Calculated properties

HSE06-D3(BJ) on r²SCAN+rVV10 geometries run on bilayer of WSiGeN4 (N-Ge-N-W-N-Si-N from the bottom) on WSi2N4 in AbBcBbA AbBcBbA stacking, site letters run upward, cations lowercase and anions uppercase, layers constrained to equal in-plane lattice constants (remark: not checked against measurements) finished: electrostatic potential difference (vacuum above minus vacuum below) = 556.3 mV
rev-vdW-DF2 run on OH-terminated α-cristobalite SiO₂(101) with 4.9 single Si-OH groups per nm², band of the Si-O stretch of O bonded to Hf and Si (mixed with the antisymmetric Hf-O stretch of O bonded to Hf and Si; the lower in wavenumber of 2 such; one mode per cell) at the reacting site after the step Hf-O-H* + SiMe3(NMe2) → Hf-O-SiMe3* + HNMe2 (earlier: HfCl4 binds at O-H and loses Cl as HCl, then H2O replaces the grafted group's Cl with OH, releasing HCl (three times)), A_cell = 1.6 nm² (remark: another conformer than in r2SCAN+rVV10; the product may have lower forms) finished: mean internuclear distance r of the bonds taking part in the stretch = 1.673 Å
ωB97M-V//ωB97X-D3(BJ) run on gas-phase dissociative electron attachment e⁻ + SbH2(NHtBu) → SbH(NHtBu) + H⁻ (remark: not checked against measurements) finished: thermochemical threshold at 0 K = 1.88 eV
r²SCAN+rVV10 run on Ir(001)/P4mm-PbZr₀.₅Ti₀.₅O₃(001)/Ir(001) junction in short circuit, 16 cation planes thick, ending in (Zr,Ti)O2 below and PbO above, ordered alloy, fcc Ir strained to fit the film, abrupt single-domain model (remark: not checked against measurements) finished: ΔE (P_up state minus P_down state) = -0.92 J m-2, first-order estimate of the voltage applied to the top electrode for equal stability of both polarities = 0.58 V
r²SCAN on HSE06 geometries run on B1 magnesium monoxide, N-on-O substitution next to a Mg vacancy, charge 0, spin 1/2, about Cs symmetry, nucleus: O with 5 Mg at 1.99 to 2.06 Å, 2.99 Å from the atom with the most spin (remark: this charge is never the stable one) finished: ¹⁷O quadrupolar coupling constant C_Q = 1.07 MHz, local spin population from Voronoi analysis = 0.028 electrons
BEEF-vdW on rev-vdW-DF2 geometries run on bare Ga₂O₃(010) in its β phase, ordered monolayer of the alcohol C12H26O (R-OH → RO* + H*, R = dodecyl, H* on a surface anion) (remark: this kind of calculation missed its lab check; at one density or more, includes a rearrangement of the surface) finished: packing density with the lowest energy per molecule among 1.46, 2.91 and 4.37 = 1.46 molecules/nm²
r²SCAN-D4//ωB97X-D3(BJ) run on gas-phase protolysis Ti(N(CH3)2)3Cp + HCOOH → Ti(N(CH3)2)2(HCOO)Cp + HN(CH3)2 (remark: the same calculation in ωB97M-V missed its lab check on transition metals' reaction enthalpies) finished: ΔH of reaction at 298 K = -81.5 kJ mol⁻¹
DFT (r2SCAN) run on Cl:Si₀.₅Ge₀.₅(100)-2×1 with one terminal Cl on each of the two atoms of every dimer, one impact of a neutral 50 eV Ar atom, normal incidence, aim point 0.1 Å from the highest-lying Si, line–atom distances 0.64 Å (Cl, 1.9 Å above top) and 0.10 Å (Si, at top), 0 K slab, at the peak of the force on the projectile (remark: not checked against measurements; one trajectory, not a mean) finished: potential energy U, with U = 0 for the slab at rest and the projectile infinitely far away = 20.65 eV
ωB97X-D3(BJ) run on product-side complex on the gas-phase ligand-exchange pathway from NbH₃F₂ + AlH₃ to NbH₄F + AlH₂F, in the singlet electronic state finished: r_Nb–F (bond cleaved in the reaction) = 3.90 Å, Mayer bond index of the Nb-F bond that the reaction cleaves = 0.00, r_Al–H (bond cleaved in the reaction) = 3.50 Å, Mayer bond index of the Al-H bond that the reaction cleaves = 0.00, r_Nb–H (bond formed during the reaction) = 1.73 Å, Nb-H Mayer bond order (bond formed by the reaction) = 0.96
HSE06-D3(BJ)//r²SCAN+rVV10 run on OH-terminated amorphous Ta₂O₅ (4.7 OH/nm²), reaction O-Zr(NMe2)3* + H2O → O-Zr(NMe2)2(OH)* + HNMe2 (co-reactant's ligand exchange; following O-H* + Zr(NMe2)4 → O-Zr(NMe2)3* + HNMe2; the grafted Zr is bonded to two O and one OH of the surface), lateral cell area of 1.27 nm² (remark: r2SCAN+rVV10 missed its lab check on barriers; a higher saddle may lie on the way; one patch of a glass that a learned potential made; the reference surface relaxed to a lower form; the starting fragment isn't quite the equation's) finished: transition-state energy relative to the adsorbed state = 0.88 eV, transition-state energy relative to the separated reactants = 0.10 eV
DFT (r2SCAN) run on TiN (Fm-3m), in shear on (111) along [1-10], other stresses relaxed (remark: past the first instability in r2SCAN) finished: strain energy at 21% shear strain = 243.0 meV/atom, strain energy at 24.5% shear strain = 311.2 meV/atom, strain energy at 28% shear strain = 378.5 meV/atom
DFT (r2SCAN) run on diffusion of the pair of substitutional Cl and a vacancy on Si sites along the (112)[1-10] symmetric tilt grain boundary in C11b MoSi2 (remark: not checked against measurements) finished: defect formation energy at the boundary minus that of the same defect in bulk MoSi₂ = -2.23 eV
DFT (r2SCAN) run on H_i in a-In-Ga-Mg-O (In:Ga:Mg = 1:1:1), number of atoms: 154, sample index: 2 (remark: a learned potential made the glass; not checked against measurements; the RPA puts such levels lower in energy) finished: depth of the (+1/-1) level below the conduction band edge with each charge state at its most stable site and only the hydride counted at -1 = -0.59 eV, thermodynamic (+1/-1) level measured downwards from the conduction band minimum, with the site optimized separately for each charge state = -0.27 eV
DFT (r2SCAN) run on sphalerite-type cadmium(II) telluride, cadmium–tellurium divacancy, charge-state-specific ground-state geometry (remark: one charge would lose its carrier to a band; not checked against measurements) finished: (2+/0) thermodynamic transition level above the valence band edge = -0.20 eV, linear pressure coefficient of ε(+2/0) − E_VBM = -91 meV/GPa, shift per unit pressure of the (+2/0) trap depth measured from the conduction band edge, E_C − E_T = 170 meV/GPa
PBEsol ΔSCF on r²SCAN+rVV10 geometries run on bare AlN(10-10), C atom (in C4H10AlO; bonded to 3 H and Al) of reacted AlMe2(OiPr) (split into C4H10AlO (on Al and N) and CH3 (on Al)), coverage 0.59 per nm² (remark: not checked against measurements; other products may be lower) finished: shift in C 1s binding energy from that of C bonded to 3 H and Al in dimethylaluminum isopropoxide (DMAI) vapor = -0.87 eV
DFT (r2SCAN) run on near-interface Al_Ga in an a-Al₂O₃/a-InGaZnO₄ stack, 5-coordinated site (all O) in amorphous InGaZnO₄, 2.2 Å away from interface 1 (remark: one site in one model; a metastable level in HSE06; includes a wider rearrangement of the stack; involves a charge at which the stack's own anions bond to each other; the same calculation in HSE06 missed its lab check) finished: (+2/+1) charge transition level above the a-InGaZnO₄ VBM = 0.86 eV
ωB97X-D3(BJ) run on the transition state of the gas-phase ligand exchange TaH3Cp2 + Al(CH3)3 → TaH2(CH3)Cp2 + AlH(CH3)2, singlet path finished: breaking tantalum–hydrogen bond distance = 2.31 Å, Mayer bond order of the breaking Ta–H bond = 0.35, breaking aluminum–carbon bond distance = 2.03 Å, Mayer bond order of the breaking Al–C bond = 0.81, length of the forming Ta–C bond = 3.02 Å, Mayer bond order of the forming Ta-C bond = 0.34
transition-state theory with Eckart tunneling on r²SCAN-D4//ωB97X-D3(BJ) run on the gas-phase ligand exchange SiHCl2CH3 + Al(CH3)3 → SiHCl(CH3)2 + Al(CH3)2Cl (remark: not checked against measurements) finished: decadic logarithm of the reaction rate constant in cm³ per molecule per second at 100 °C in the high-pressure limit = -25.0, decadic logarithm of the reaction rate constant in cm³ per molecule per second at 200 °C in the high-pressure limit = -23.0, decadic logarithm of the reaction rate constant in cm³ per molecule per second at 300 °C in the high-pressure limit = -21.7, decadic logarithm of the reaction rate constant in cm³ per molecule per second at 400 °C in the high-pressure limit = -20.7
ωB97M-V/SMD//B3LYP-D4 run on first transition state in the aqueous cleavage of the Ti-O bond of Ti(OSiH3)2(OH)-OSiH3 (a cluster model of a silicate of Ti) by HCl, 3 further explicit waters, etchant at 1 mol/L, its parts already together, a path on which the metal first binds the new group; at this point: Ti-Cl forms finished: Ti–O(leaving group) Wiberg bond index = 0.28, charge of the central Ti in Knizia's intrinsic atomic orbital scheme = 1.45 e, IAO-derived partial atomic charge on the O being displaced = -0.87 e, Wiberg bond index of the forming Ti–Cl bond = 0.20
binary-encounter-Bethe (BEB) theory on Hartree-Fock orbitals with an ωB97M-V threshold run on gaseous Co(OAc)2, name: bis(acetato)cobalt (remark: not checked against measurements; its ionization threshold is unsure; Hartree-Fock's electronic state differs from DFT's, so it's rougher) finished: electron-impact ionisation rate coefficient for Maxwellian electrons at kT = 2 eV = 1.1e-16 m³/s, electron-impact ionisation rate coefficient for Maxwellian electrons at kT = 3 eV = 1.3e-15 m³/s, electron-impact ionisation rate coefficient for Maxwellian electrons at kT = 5 eV = 1.2e-14 m³/s
LC-ωPBE-D3(BJ)/SMD//B3LYP-D4 run on aqueous cleavage of the Ge-Ge bond of Ge(OGeH3)(GeH3)2-GeH3 (a cluster model of germanium under its native oxide) by HF, 1 M etchant, +3 explicit H2O, direct reaction, no adduct formed (remark: this method missed its lab check; the change with temperature is unreliable; ωB97M-V's barriers for Ge and SiGe are far above those from measured etch rates) finished: log10 k (Eyring, per bond, k in s⁻¹, 80 °C, 1 M etchant) = -11.7
hybrid DFT (HSE06) run on near-interface In_P in the Al₂O₃/In-terminated InP(001) system, 7.8 Å into the InP from interface 2, the lower cation-terminated (001) face of InP against Al2O3, at a site bonded to 4 In (remark: one site in one model) finished: net spin moment, q = -1 = 1 μB, shortest bond length of the In atom, to In, charge state -1 = 2.670 Å, intrinsic atomic orbital (IAO) partial charge of In in charge state -1 = -0.31 e, largest atomic Hirshfeld spin population, on In, charge state -1 = 0.26 μB
HSE06 (partly with r²SCAN force constants) + T-matrix and Boltzmann transport run on diamond cubic Si (Fd-3m), interstitial Ta, charge +2, 3 unpaired electrons, no free-carrier scattering (remark: the same calculation in r2SCAN missed its lab check on dopants that give free carriers; leaves out scattering by the defect's spin or reorientation; rough, as it's largely extrapolated to long waves) finished: lattice thermal conductivity at 300 K for a defect concentration of 1 × 10²¹ cm⁻³ = 14.6 W/m-K
RPBE on r²SCAN geometries run on dipalladium silicide (No. 189), Au-on-Pd substitution, lowest of the nonequivalent sites, elemental-reference or zero-vacancy-energy bounds for the rich limits, equilibrium with other compounds disregarded (remark: not checked against measurements) finished: Au impurity formation energy in the Pd-rich limit, referenced to bulk Au = 0.89 eV, Au impurity formation energy in the Si-rich limit, referenced to bulk Au = -0.10 eV
LAK on r²SCAN geometries run on amorphous In-Ga-O with In:Ga = 1:1, Ga atom (bonded to 4 O; to 5 O without the defect; 2.38 Å from the defect) at an O vacancy holding one H (charge +1; as H on metal; the missing O was bonded to 1 In and 2 Ga; nearest metals Ga at 1.9 Å, In at 2.2 Å, Ga at 2.4 Å, Ga at 2.9 Å and Ga at 3.5 Å) (remark: such values missed their lab check; a learned potential made the glass) finished: ⁷¹Ga quadrupole coupling C_Q (eQV_zz/h) = -30.9 MHz
r²SCAN+rVV10 run on amorphous Si₄₆N₃₂C₂₆H₂₈ (SiCN:H, [H] = 21 at.%), reaction Si-C + H2 → Si-H + H-C of one molecule with one Si-C bond, for one 1.9 Å bond chosen to give a low-energy product, with 2 N plus 2 C around the Si under attack and 3 Si around the leaving C, at 110° and 117° to the bond (remark: the glass is a bond-switching model; other bonds change too; this glass's gap and easiest reactions may be those of defects) finished: ΔZPE‡ relative to the separated gas molecule and glass host = 0.15 eV, ZPE correction to ΔE_rxn (relative to the separated gas molecule and glass) = 0.32 eV
rev-vdW-DF2 run on pristine Ni(111), ordered monolayer of the phosphonic acid C18H39O3P (R-PO(OH)2 → RPO3H* + ½ H2, R = octadecyl), 1-molecule cell, 3.85 molecules/nm² (remark: not checked against measurements) finished: grafting energy per molecule from the vapour onto the ungrafted surface (favourable when negative) = -2.81 eV, areal reaction energy ΔE/A (uncoated surface and gas as reference, ΔE < 0 favorable) = -10.8 eV/nm², substrate workfunction (WF) before SAM deposition = 5.39 eV
r²SCAN+rVV10 run on bare (110) facet of InAs, band of the Hf-Cl stretch of Cl bonded to Hf (the lower in wavenumber of 2 such; one mode per cell) at the reacting site after the step HfCl4 → HfCl3* + Cl*, A_cell = 1.6 nm² (remark: noisy force constants; the product may have lower forms) finished: Cartesian IFC between the bonded atoms in the bond direction = 13.4 eV/Å²
r²SCAN+rVV10 run on amorphous SiO2 with one OH group to six Si (modelled as Si36O75H6), reaction Si-OH + CH3OH → Si-OCH3 + H2O of one molecule with one Si-OH bond, at one 1.61 Å bond picked for a low transition state, with the attacked Si bonded to 4 O, and the leaving O to 1 H and 1 Si at an angle of 120° to the bond (remark: the glass is a bond-switching model) finished: zero-point vibrational energy correction for the pre-reactive complex with respect to the separated molecule and glass = 0.09 eV, ΔZPE‡ relative to the separated gas molecule and glass host = -0.01 eV, vibrational zero-point term in the reaction energy (starting from the free molecule and the gas-free glass, ending with the by-product as free gas) = -0.02 eV
LAK on r²SCAN geometries run on amorphous Ga-Zn oxide (Ga:Zn = 5:1), Ga atom (bonded to 4 O; 3.25 Å from the defect) at interstitial H (charge -1; as a hydroxyl; nearest metals Ga at 2.3 Å, Ga at 2.4 Å, Ga at 2.4 Å, Zn at 2.7 Å and Ga at 3.1 Å) (remark: such values missed their lab check; a learned potential made the glass; metals trap two of the electrons; includes a lasting rearrangement of the glass) finished: ⁷¹Ga quadrupole coupling C_Q (eQV_zz/h) = 21.5 MHz
hybrid DFT (HSE06) run on Hf_Si near the o-Hf₀.₅Zr₀.₅O₂(100)/a-SiO₂ interface, 4-coordinated site (all O) in amorphous SiO₂, 2.1 Å away from interface 2 (remark: one site in one model; includes a wider rearrangement of the stack; involves a charge at which the stack's own anions bond to each other; not converged with the cell's size; its depth differs with its charge; this method missed its lab check) finished: position of the +4/+2 level above the valence-band top of orthorhombic Hf₀.₅Zr₀.₅O₂ = 1.47 eV, (+4/+2) transition level below the conduction band minimum of orthorhombic Hf₀.₅Zr₀.₅O₂ = 4.10 eV, (+4/+2) charge transition level above the a-SiO₂ VBM = 1.97 eV, (+4/+2) charge transition level below the CBM of amorphous SiO₂ = 5.50 eV, position of the +2/0 level above the valence-band top of orthorhombic Hf₀.₅Zr₀.₅O₂ = 1.76 eV, (+2/0) transition level below the conduction band minimum of orthorhombic Hf₀.₅Zr₀.₅O₂ = 3.80 eV
LAK on r²SCAN geometries run on am-InGaZnO₄, Ga atom (bonded to 4 O; 3.84 Å from the defect) at interstitial H (charge -1; as H on metal; nearest metals Zn at 1.6 Å, In at 1.9 Å, Zn at 2.5 Å, Ga at 3.5 Å and Ga at 3.5 Å) (remark: such values missed their lab check; a learned potential made the glass; usually not the lowest form at this charge) finished: ⁷¹Ga quadrupole coupling C_Q (eQV_zz/h) = -18.7 MHz